Computed values

| crystal | case | method | remark | F–Hf bond length [Å] |
|---|---|---|---|---|
| fluorinated monoclinic HfO₂(1̄11) surface (18.3 F/nm²) | surface F atom (bonded to Hf; 0.5 Å below the adsorbate-free surface's top heavy atom) beside intact adsorbed HF, surface coverage 0.76 nm⁻² | r2SCAN+rVV10 | the surface is metastable, as it has a lower form; a bond of the surface opens | 1.92 |